Computed values

According to DFT (r2SCAN), an In atom (bonded to 5 O; to 6 O without the defect; 3.43 Å from the defect) (the lower in shift of 2 such) at interstitial H (charge -1; as a hydroxyl; nearest metals Zn at 2.4 Å, Zn at 2.4 Å, Zn at 2.4 Å, Zn at 2.9 Å and Zn at 3.0 Å) in amorphous InGaZnO4 (remark: not checked against measurements; a learned potential made the glass; metals trap two of the electrons, and in HSE06 such forms are almost never as stable as charge +1; includes a lasting rearrangement of the glass; without the cell's charged background, about 0.2 eV higher per unit of positive charge; with the core hole its sign may differ) has an initial-state In 1s binding-energy shift (relative to its element's mean in the defect-free film) of 0.00 eV and an initial-state In 1s binding-energy shift (relative to the same atom without the defect) of 0.32 eV.